Compound; Symmetry; Method; Result
cubic F₆In₂KMo; Fm3̄m, #225; mBJ; maximum local spin moment 2.677 μB
monoclinic Al₂Ga₂N₃Sb; Pm, #6; LDA; volume 14 A^3/atom